Simulation summary

Ca2Rh4Sn3 [Cmce] was studied in r2SCAN, where its principal EFG component V_zz at the Ca site equals 1.67 ×10²¹ V/m², its Ca quadrupolar asymmetry parameter η_Q equals 0.14, its magnitude of e²qQ/h at the Ca site equals 1.64 MHz and its max. NQR freq. (Ca) equals 0.352 MHz. Within r²SCAN+U, CaNiPdO4 [Imma] is found to have a b-axis electron effective mass of 1.0 m₀, an a-axis electron effective mass of 1.8 m₀ and an electron mass parallel to the c-axis of 4.7 m₀. Within r2SCAN, HfNi11P [C2/m] is found to have a Fermi-level density of states g(E_F) in the presence of SOC of 1.02 per eV per atom and a SOC-corrected cohesive energy of 4.81 eV atom⁻¹. Within r²SCAN+U+rVV10, PbCuMn2Cl8 [Cmmm] is found to have an effective mass of holes in the b direction of 0.48 m₀, a hole effective mass along c of 7.5 m₀ and a m*_h,a of 12 m₀.